oxygen interstitial near the heterointerface of an amorphous Al2O3 film on amorphous InGa3Zn2O8 (on the a-InGa3Zn2O8 side, 1.6 Å from interface 2, bonds: 1 O at charge +2, 2 Ga and 1 Zn at charge -2, Fermi level at the valence band maximum of a-InGa3Zn2O8, chemical potential from O2 molecules) was studied in HISS (remark: one site in one model; not checked against measurements), where its formation energy, charge state +1 equals -1.51 eV and its formation energy, charge state 0 equals 0.59 eV. The band of the Al-O stretch of OH bonded to two Al and Hf (mixed with the skeletal bend at Al bonded to six O; the higher in wavenumber of 2 such; one mode per cell) at the reacting site after the step O-H* + O-HfCl3* → (O)2HfCl2* + HCl (earlier: HfCl4 binds at O-H and loses Cl as HCl) on hydroxyl-terminated α-Al2O3(0001) (15.3 μ-OH/nm²) (cell area 1.4 nm²) was studied in DFT (PBEsol) (remark: the product may have lower forms), where its average bond length for the stretching mode equals 1.822 Å.